Computed values

Calculations on the elementary step HCHO* + * → HCO* + H* on Ru(10-15) with RPBE//rev-vdW-DF2 (remark: not checked against measurements) yield a reaction energy for separately adsorbed reactants and products of -0.17 eV.